Calculated properties

VSSe, sheet; PBEsol (remark: doubtful: it includes the strain energy of another functional's geometry); heat of formation -0.81 eV per atom